- CsInZr₂O₆ (P-1), (001) slab: r2SCAN+rVV10 surface energy γ 0.38 J/m^2
- RaBeSe₂ (P2₁/c), (100) slab: r2SCAN+rVV10 surface energy γ 0.48 J/m^2